compound; symmetry; case; experimental value; theory; remark; result
gallium vanadate(110); Cmcm; t_film = 9.2 Å; -; vdW-DF-C09; -; electron affinity 3.68 eV
Cd4Zn4SSe7; P3m1; neutral Cd monovacancy (V(Cd)) (site 4 of 4), 48-site supercell, all Δμ = 0 relative to the elemental phases; -; GGA-PBEsol; -; formation energy 2.73 eV
La2Pd3TiGe4; P-4m2; neutral Pd vacancy (4-fold site), 30-atom cell; -; HSE; -; density of states within about 0.4 eV of the Fermi level 0.376 states/eV per atom
In2AlAs3; C2; -; -; PET-OMat-S+D3(BJ) (machine-learned potential); -; volume 26.4 Å³/atom
GaAlSSe2(010); Cc; t_film = 23.0 Å; -; GGA-PBEsol; -; surface energy 0.38 J/m2
MgLaSn; P31m; neutral Sn interstitial, 27-atom cell; -; HSE; -; density of states within about 0.4 eV of the Fermi level 0.451 states/eV per atom
WAlN2(11-20); P3m1; t_film = 6.0 Å; -; r²SCAN; -; surface energy 1.76 J/m2
Ta5W4Ru(110); P4/mmm; t_film = 6.8 Å; -; r²SCAN; -; work function 4.84 eV
Ru2Ir3Zn; P4/mmm; -; -; GGA-PBEsol; -; "density of states within about 0.2 eV of the Fermi level 0.712 states/eV per atom; shear modulus (Hill average) 169.0 GPa; Young's modulus (Hill average) 426.8 GPa; elastic constant C11 633.2 GPa; elastic constant C12 114.7 GPa; elastic constant C13 198.6 GPa"
LiBa2CuP2; P-6m2; Zn dopant on a Li site (Zn(Li)), 1 in every 4 substituted; -; LDA; -; substitution energy 0.33 eV
AgPtAu2Al4; P21; -; -; PET-OMat-S (machine-learned potential); -; bulk modulus 105 GPa
Tl2CdGeSe4(001); I-42m; t_film = 13.4 Å; bulk Tl2CdGeSe4 (tetragonal, I-42m): band gap = 1.71 eV; r²SCAN; doubtful: the gap is so narrow that the bands may be crossed or inverted; theoretical smallest direct gap 0.218 eV
MgAg2SiSe4; I-42m; Cu dopant on an Ag site (Cu(Ag)), 10% Cu-doped; -; r2SCAN50; -; "theoretical widest gap near the Fermi level 4.472 eV; theoretical gap between filled and empty levels 4.472 eV"
TiMn4Te4; I4/m; -; -; r²SCAN; doubtful; net magnetic moment 1.40 μB/atom
Li3Tl2Br5; C2/m; neutral Li vacancy (4-fold site), 30-atom cell, from the pure elements; -; GGA-PBEsol; -; formation energy 3.57 eV
InGa7Se6S2; P3m1; Pb dopant on an In site (Pb(In)), 1 in every 4 substituted; -; HSE06+D3(BJ); -; theoretical gap between filled and empty levels 0.000 eV